| formula | symmetry | system | functional | result |
|---|---|---|---|---|
| La₄CO₃ | P2/c | - | r2SCAN | absorption of a small sphere in water (400 to 700 nm) 25 μm²/μm³; absorption of a small sphere in water (700 to 1350 nm) 26 μm²/μm³ |
| BaCuCrS₃ | P2₁/m | - | r2SCAN | mean Bader basin volume (Ba) 25.6 Å³; mean Bader basin volume (Cu) 11.9 Å³; mean Bader basin volume (Cr) 10.1 Å³; mean Bader basin volume (S) 25.2 Å³ |
| Cs₂LaU₃O₁₂ | R-3m | - | r2SCAN | nearest neighbours (U–O) 1.95 Å; nearest neighbours (La–O) 2.42 Å; nearest neighbours (Cs–O) 3.44 Å |
| YAg₅Al₇ | Imm2 | - | r2SCAN | colour CIELAB (L*) 83; colour CIELAB (a*) 1; colour CIELAB (b*) -2; colour CIELAB (C*) 2 |
| BaAu₂ | P6/mmm | - | r2SCAN | elastic constant (C11) 94.1 GPa; elastic constant (C12) 64.7 GPa; elastic constant (C13) 33.3 GPa; elastic constant (C33) 51.9 GPa; elastic constant (C44) 21.6 GPa |
| RaMg₂H₆ | P4/mmm | - | r2SCAN + SOC | valence spin splitting 0.00 meV; valence spin splitting coefficient α 0.00 eV Å; conduction spin splitting 0.00 meV; conduction spin splitting coefficient α 0.00 eV Å |
| Mg₂Pd₅GeSi₂ | P4/mbm | - | r2SCAN | nearest neighbours (Pd–Si) 2.40 Å; nearest neighbours (Pd–Ge) 2.68 Å; nearest neighbours (Mg–Si) 2.73 Å |
| MgIrSi₂ | Cmcm | 193Ir Mössbauer parameters | r2SCAN | isomer shift against Ir metal (Ir) 0.95 mm/s |
| TaCoB₄ | P6/mmm | - | r2SCAN | states at the Fermi level per eV per atom of its element (Ta 5d) 0.24; states at the Fermi level per eV per atom of its element (Co 3d) 0.48; states at the Fermi level per eV per atom of its element (B 2p) 0.060 |
| Na₄BeCl₆ | Cc | - | r2SCAN+rVV10 | electron density of states mass 0.45 m_e; effective density of conduction states at 300 K 7.6e+18 per cm³; distance to the next conduction band 1.05 eV; hole mass 24 m_e; hole density of states mass 11 m_e; effective density of valence states at 300 K 9.7e+20 per cm³ |
| CsGeP | P6₃mc | - | r2SCAN | r2SCAN gap without the coupling 0.45 eV |
| SrMg₅Sn₂ | Immm | - | r2SCAN | plasma frequency 2.54 eV; rms Fermi velocity 4.71 ×10⁵ m/s; resistivity times mean free path 38.9 ×10⁻¹⁶ Ω m²; lowest plasma frequency 2.17 eV; highest plasma frequency 2.74 eV; resistivity times mean free path along best axis 34.4 ×10⁻¹⁶ Ω m² |
| C₁₄H₁₈Cl₂N₂O₂ | P-1 | - | HSE06 | computed band gap 4.30 eV |
| MgNb₃Ru₄ | I4/mmm | - | r2SCAN | bulk modulus 228 GPa |
| Zr₃C₂Sb | P6₃/mmc | - | r2SCAN | shear modulus 86.4 GPa; Young's modulus 220 GPa; Poisson ratio 0.27; density 7.11 g/cm³; hydrostatic bulk modulus 162 GPa; universal anisotropy index 0.24 |
| C₁₄H₈S₄ | P-1 | - | r2SCAN + SOC | valence spin splitting 0.00 meV; valence spin splitting coefficient α 0.00 eV Å; conduction spin splitting 0.00 meV; conduction spin splitting coefficient α 0.00 eV Å |
| Au5In4Sn | I4/m | - | r2SCAN | mean Bader basin volume (Au) 26.5 Å³; mean Bader basin volume (In) 19.2 Å³; mean Bader basin volume (Sn) 20.4 Å³ |
| ScHf₆Zr | Amm2 | - | r2SCAN | field gradient Vzz (Sc) 2.42 ×10²¹ V/m²; field gradient's asymmetry (Sc) 0.02; quadrupole coupling size (Sc) 12.9 MHz; highest NQR line (Sc) 2.76 MHz; field gradient Vzz (Zr) 6.77 ×10²¹ V/m²; field gradient's asymmetry (Zr) 0.19 |
| BaIrO₃ | C2/c | - | r2SCAN | interband ε2 (0.5 eV) 20; interband ε2 (0.75 eV) 11; interband ε2 (1 eV) 5.6; interband ε2 (1.25 eV) 2.4; interband ε2 (1.5 eV) 1.2; interband ε2 (2 eV) 3.2 |
| CsNaHgSe | P4/nmm | - | r2SCAN+rVV10 | electron density of states mass 0.62 m_e; effective density of conduction states at 300 K 1.2e+19 per cm³; distance to the next conduction band 0.00 eV; hole mass 2.0 m_e; hole density of states mass 4.5 m_e; effective density of valence states at 300 K 2.4e+20 per cm³ |
| SrRh₂SiAs | I4mm | - | r2SCAN | mean Bader charge (Sr) 1.40 e; mean Bader charge (Rh) -0.69 e; mean Bader charge (Si) 0.50 e; mean Bader charge (As) -0.52 e |
| Sc₅Mg₂ | I4/mmm | - | r2SCAN | mean Bader basin volume (Sc) 22.2 Å³; mean Bader basin volume (Mg) 25.7 Å³ |
| Pd₅Cu₂Au | I4/mmm | - | r2SCAN | elastic constant (C11) 264 GPa; elastic constant (C12) 108 GPa; elastic constant (C13) 158 GPa; elastic constant (C33) 211 GPa; elastic constant (C44) 76.0 GPa; elastic constant (C66) 23.7 GPa |
| Na₂LaCeF₈ | I-4m2 | - | HSE06 | computed band gap 4.68 eV |
| Rb₂Ag₂GeSe₄ | Fddd | - | r2SCAN+rVV10 | distance to the next valence band 0.10 eV |
| SrPuGe | P4/nmm | - | r2SCAN | mean interband ε2 from 800 to 2500 nm 15 |
| SrVHTeO₆ | P2₁/c | - | r2SCAN | electron mass (along b) 1.7 m_e; electron mass (along c) 22 m_e; electron mass (normal to the bc plane) 36 m_e |
| ZnUSbO₆ | P-31c | - | r2SCAN+U | electrons per atom (filled shells, Sb 5s) 0.7; band centre from the valence band top (filled shells, Sb 5s) -8.35 eV; electrons per atom (filled shells, Sb 5p) 1.0; band centre from the valence band top (filled shells, Sb 5p) -5.16 eV; electrons per atom (filled shells, O 2p) 4.9; band centre from the valence band top (filled shells, O 2p) -2.87 eV |
| Ag₂MnAlSe₄ | I-4 | - | r2SCAN+rVV10 | nearest neighbours (Al–Se) 2.39 Å; nearest neighbours (Mn–Se) 2.47 Å; nearest neighbours (Ag–Se) 2.61 Å |
| BaEu₂F₈ | C2/m | - | r2SCAN shifted to the HSE06 gap | onset of direct absorption at 1 per μm 5.27 eV; computed onset above band gap 0.02 eV; onset of direct absorption at 10 per μm 6.68 eV; direct absorption at 589 nm 0.00 per μm; efficiency of an ideal solar cell 0.5 μm thick by direct absorption 0.0 % |
| Sr₃GdSb₃ | Cc | - | r2SCAN+rVV10 | mean Bader charge (Sr) 1.36 e; mean Bader charge (Gd) 1.59 e; mean Bader charge (Sb) -1.89 e |
| AgAu₄Ga₂ | C2/m | - | r2SCAN | states at the Fermi level per eV per atom of its element (Ag 4d) 0.042; states at the Fermi level per eV per atom of its element (Au 5d) 0.075; states at the Fermi level per eV per atom of its element (Ga 4s) 0.079; states at the Fermi level per eV per atom of its element (Ga 4p) 0.31 |